{"formula": "FeCoSi", "sg": "P63/mmc", "xc": "rev-vdW-DF2", "magnetic moment [μB per atom]": 0.73}
{"formula": "Ca₃HfMn₂O₉", "sg": "P3̄m1", "xc": "PBEsol+SOC", "magnetic moment [μB per atom]": 0.00}